Simulation summary

In2Ga2N3As (space group P3m1), at 1 GPa by r2SCAN+D3(BJ) (remark: doubtful: the k-mesh, or the interpolation on it, may be too coarse) -> density of states within about 0.2 eV of the Fermi energy 0.158 states/eV per atom
Mg3Zn5SSe7 (space group Pm) by GGA-PBE -> shortest Se–neighbor distance in the first coordination shell 2.470 Å, distance from Se to its farthest first-shell neighbor 2.609 Å
Si4C3Ge (space group Cm), ε_[100] = -4.5%, uniaxial by SCAN -> density of states within about 0.2 eV of the Fermi energy 0.089 states/eV per atom
LiAg3 (space group P63/mmc), +2% biaxial strain in the (0001) plane by GGA-PBEsol -> εzz (z normal to the (0001) plane) -1.907 %
HfSnS2Se2 (space group P3m1) by GW (G₀W₀@PBE) -> theoretical energy gap 1.32 eV
La2RuAlO6 (space group R-3), ε_[0001] = -0.5%, uniaxial by GGA-PBE -> volume per atom 11.9 Å3/atom
Pt5HgP (space group P4/mmm), biaxial ε∥ = +3.6%, (001) plane by revTPSS -> density of states within about 0.2 eV of the Fermi energy 0.647 states/eV per atom
Ti2CO2 (space group I-4m2) by r2SCANh -> theoretical energy gap 1.81 eV
CrVBi2 (space group P-3m1) by GGA-PBE -> density of states within about 0.2 eV of the Fermi energy 0.863 states/eV per atom, average band velocity magnitude at EF 2.521 10⁵ m/s, spin polarization around the Fermi energy 58.01 %, maximum site-projected spin moment 2.994 μ_B
CdZnS2 (space group P3m1), biaxial ε∥ = -1.2%, (0001) plane by GGA-PBEsol -> strain energy per atom 2.052 meV/atom, direction-averaged in-plane stress σip (positive for tension) -1.351 GPa
KLaMg2O4 (space group P4/mmm), biaxial ε∥ = +3%, (001) plane by GGA-PBEsol -> a 4.156 Å, cell parameter along the c axis 7.050 Å, mass per unit volume 3.962 g cm⁻³, mean nearest-neighbour (NN) spacing 2.246 Å, shortest Mg–neighbor distance in the first coordination shell 2.084 Å, distance from Mg to its farthest first-shell neighbor 2.084 Å
orthorhombic SrCuO2, biaxial ε∥ = -1.5%, (001) plane by GGA-PBEsol -> density of states within about 0.2 eV of the Fermi energy 0.174 states/eV per atom
SrZrO3 (space group R3m) by SevenNet-l3i5+D3(BJ) (machine-learned potential) -> relative energy E_rel (reference: Pm-3m structure) -3.68 meV/atom
Sc3AlN4 (space group Pm) by SevenNet-l3i5 (machine-learned potential) -> Voigt–Reuss–Hill shear modulus 58.12 GPa, Hill Young's modulus EH 153.7 GPa, Poisson's ratio (Voigt–Reuss–Hill average) 0.323, vL (polycrystal) 7.912 km/s, polycrystalline transverse sound velocity 4.049 km/s, θD from the mean sound velocity 577.9 K
Rb4SnS4 (space group P-43m) by GGA-PBEsol -> formation energy per atom -0.97 eV atom⁻¹
PF5 (space group P63/mmc), +4.5% shear strain between [1-100] and [0001] by rev-vdW-DF2 -> strain energy per atom 0.227 meV/atom, stress in shear 0.119 GPa